Simulation summary

According to DFT-r2SCAN, MnNi₆Ge [No. 123] has a mean Bader effective charge Q_B of Mn of 0.69 e, a mean Bader effective charge Q_B of Ni of -0.15 e and a mean Bader effective charge Q_B of Ge of 0.18 e.
According to DFT-r2SCAN, SrAgSn₃ [No. 107] has a mean Bader effective charge Q_B of Sr of 1.45 e, a mean Bader effective charge Q_B of Ag of -0.57 e and a mean Bader effective charge Q_B of Sn of -0.29 e.
At the r2SCAN+rVV10 level, C₁₄H₁₅NO₅ [No. 2] shows a mean Bader effective charge Q_B of C of 0.42 e, a mean Bader effective charge Q_B of H of 0.09 e, a mean Bader effective charge Q_B of O of -1.19 e and a mean Bader effective charge Q_B of N of -1.35 e.
At the r2SCAN+rVV10 level, C7H6ClN5 [P21/c] shows a mean Bader effective charge Q_B of C of 0.30 e, a mean Bader effective charge Q_B of H of 0.23 e, a mean Bader effective charge Q_B of N of -0.64 e and a mean Bader effective charge Q_B of Cl of -0.23 e.